First-principles data

formula, space group, system, functional, result
Ba2CaV2O8, R-3m, on the lattice of Ba2SrV2O8, HSE06, avg. NN distance r_NN 1.884 Å; mean bond length between the Ca site and its 6 nearest neighbours 2.595 Å
La4Si3GeO14, "Pm, no. 6", keeping the Y4Si3GeO14 lattice, r2SCAN, avg. NN distance r_NN 1.743 Å; mean bond length between the La site and its 7 nearest neighbours 2.397 Å
Y2In2GaN5, R-3m, "-2.25% biaxial strain in the (10-10) plane, other dimensions held", HSE06, avg. NN distance r_NN 2.267 Å; minimum first-shell distance around N 2.182 Å; first-shell N bond distance (max.) 2.340 Å
Na2SiSeO6, R3, on the lattice of Na2SiTeO6, r2SCAN, avg. NN distance r_NN 1.923 Å; mean bond length between the Se site and its 6 nearest neighbours 1.848 Å
Ti3Cu2Pd, "P4/mmm, no. 123", keeping the Ti3Ir2Pd lattice, r2SCAN, avg. NN distance r_NN 2.706 Å; mean bond length between the Cu site and its 12 nearest neighbours 2.761 Å
TiHf3Mo2C3, P3m1, on the lattice of TiNb3Mo2C3, r2SCAN, avg. NN distance r_NN 2.156 Å; mean bond length between the Hf site and its 3 nearest neighbours 2.208 Å
MgCu2VTe4, "I-42m, no. 121", keeping the MgCu2SnTe4 lattice, r2SCAN, avg. NN distance r_NN 2.668 Å; mean bond length between the V site and its 4 nearest neighbours 2.647 Å
Fe4Ga3, "I4/mmm, no. 139", keeping the Fe4Al3 lattice, r2SCAN, avg. NN distance r_NN 2.503 Å; mean bond length between the Ga site and its 14 nearest neighbours 2.753 Å
Ca4N2ClI, "P-6m2, no. 187", "-3% [11-20] uniaxial strain, lateral dimensions fixed", HSE06, avg. NN distance r_NN 2.593 Å; minimum first-shell distance around Ca 2.422 Å; first-shell Ca bond distance (max.) 2.475 Å
CoMn3B2, Fmm2, on the lattice of PdMn3B2, r2SCAN, avg. NN distance r_NN 2.270 Å; mean bond length between the Co site and its 15 nearest neighbours 2.654 Å
Na3GaP2O8, "C2/m, no. 12", keeping the Na3InP2O8 lattice, r2SCAN, avg. NN distance r_NN 1.741 Å; mean bond length between the Ga site and its 6 nearest neighbours 2.026 Å
HfPt2Se4Te2, "P-3m1, no. 164", keeping the TiPt2Se4Te2 lattice, r2SCAN+rVV10, avg. NN distance r_NN 2.606 Å; mean bond length between the Hf site and its 6 nearest neighbours 2.679 Å
V3Zn6Al2Ga, "C2/m, no. 12", "(001) plane strained biaxially by -2.25%, remaining dimensions unchanged", r2SCAN, avg. NN distance r_NN 2.599 Å; minimum first-shell distance around Al 2.602 Å; first-shell Al bond distance (max.) 2.677 Å
YFe2GeSi, "I4mm, no. 107", "(001) plane strained biaxially by +1.5%, remaining dimensions unchanged", PBEsol, avg. NN distance r_NN 2.431 Å; minimum first-shell distance around Si 2.247 Å; first-shell Si bond distance (max.) 2.247 Å
MgSi2O5, "Cmcm, no. 63", keeping the MgTi2O5 lattice, r2SCAN, avg. NN distance r_NN 1.886 Å; mean bond length between the Si site and its 6 nearest neighbours 1.927 Å
LaH2I, "R-3m, no. 166", "[11-20], [1-100] shear strain component = +3%", r2SCAN+D3(BJ), avg. NN distance r_NN 2.597 Å; minimum first-shell distance around H 2.361 Å; first-shell H bond distance (max.) 2.806 Å
Cu2SiS3, "Imm2, no. 44", "(010) plane strained biaxially by -2.25%, remaining dimensions unchanged", HSE06, avg. NN distance r_NN 2.162 Å; minimum first-shell distance around Si 2.073 Å; first-shell Si bond distance (max.) 2.224 Å
LaYCu2S4, P-3m1, "+1.5% biaxial strain in the (11-20) plane, other dimensions held", r2SCAN, avg. NN distance r_NN 2.316 Å; minimum first-shell distance around Y 2.814 Å; first-shell Y bond distance (max.) 2.828 Å
copper germanium telluride (Cu2GeTe3), "Imm2, no. 44", "(010) plane strained biaxially by +2%, remaining dimensions unchanged", r2SCAN, avg. NN distance r_NN 2.602 Å; minimum first-shell distance around Cu 2.594 Å; first-shell Cu bond distance (max.) 2.601 Å
MgLa2SiO6, "C2/m, no. 12", keeping the MgLa2TiO6 lattice, r2SCAN, avg. NN distance r_NN 1.997 Å; mean bond length between the Si site and its 6 nearest neighbours 1.840 Å
Sb2Se2Te, "R-3m, no. 166", "[11-20], [0001] shear strain component = +1.5%", HSE06+D3, avg. NN distance r_NN 2.850 Å; minimum first-shell distance around Se 2.783 Å; first-shell Se bond distance (max.) 2.789 Å
CdSn4Se4Te, "Imm2, no. 44", keeping the CdZn4Se4Te lattice, r2SCAN, avg. NN distance r_NN 2.492 Å; mean bond length between the Sn site and its 4 nearest neighbours 2.551 Å
Zr5Al, "Cmmm, no. 65", keeping the Zr5In lattice, r2SCAN, avg. NN distance r_NN 3.150 Å; mean bond length between the Al site and its 12 nearest neighbours 3.155 Å
Ca2WO5, C2/m, on the lattice of Sr2WO5, PBEsol, avg. NN distance r_NN 2.035 Å; mean bond length between the Ca site and its 6 nearest neighbours 2.450 Å
Ba2BN2Br, R-3m, on the lattice of Ba2BN2Cl, r2SCAN, avg. NN distance r_NN 2.118 Å; mean bond length between the Br site and its 6 nearest neighbours 3.396 Å
CaFeF6, "R-3, no. 148", -, r2SCAN, avg. NN distance r_NN 1.888 Å; mean bond length between the Ca site and its 6 nearest neighbours 2.263 Å
Ag2B2TeS2Se, "C2, no. 5", "(001) plane strained biaxially by +3.6%, remaining dimensions unchanged", r2SCAN, avg. NN distance r_NN 2.199 Å; minimum first-shell distance around S 1.949 Å; first-shell S bond distance (max.) 1.963 Å
AuGeTaO5, "C2/c, no. 15", keeping the AgGeTaO5 lattice, r2SCAN, avg. NN distance r_NN 1.880 Å; mean bond length between the Au site and its 7 nearest neighbours 2.592 Å
Hg4STe3, "R3m, no. 160", keeping the Cd4STe3 lattice, r2SCAN, avg. NN distance r_NN 2.729 Å; mean bond length between the Hg site and its 4 nearest neighbours 2.771 Å
magnesium orthosilicate (Mg2SiO4), "Fd-3m, no. 227", "(001) plane strained biaxially by -3.6%, remaining dimensions unchanged", r2SCAN, avg. NN distance r_NN 1.738 Å; minimum first-shell distance around Mg 1.987 Å; first-shell Mg bond distance (max.) 2.044 Å
KTlIn2Cl4, P2/m, on the lattice of RbTlIn2Cl4, r2SCAN, avg. NN distance r_NN 3.209 Å; mean bond length between the K site and its 6 nearest neighbours 3.192 Å
In4AlP4Sb, "Imm2, no. 44", "+1.5% [010] uniaxial strain, lateral dimensions fixed", HSE06, avg. NN distance r_NN 2.553 Å; minimum first-shell distance around P 2.436 Å; first-shell P bond distance (max.) 2.587 Å